Compound & Space group & Theory & Result \\
\hline
MnO(SO$_4$) & C2/c, No. 15 & PBE & calculated minimum vertical gap between the valence and conduction bands 0.43 eV \\
GdIr & Pm$\bar{3}$m, No. 221 & r²SCAN & maximum local moment m$_{max}$ 7.10 μB; J$_s$ 1.95 T; absolute value of the spin polarization at E$_F$ 1 % \\
NaB(OH)$_4$ & P2$_1$2$_1$2$_1$, No. 19 & r2SCAN+rVV10 & calculated VBM–CBM gap 5.40 eV \\
Ag$_3$Co$_2$F$_7$ & P$\bar{1}$, No. 2 & r2SCAN+U & V/N 13.3 A^3/atom \\